DFT-PBE gives the (110) surface of beta-cristobalite SiO2 (I-42d) (8.8 Å film) (remark: doubtful: it includes the strain energy of another functional's geometry) a surface energy of 1.87 J/m2. In experiments on SiO2 (phase not stated), the mean surface energy is 0.2577 J/m² (powder, filler surface in air, sum of dispersion and polar components, gravimetric wetting measurement).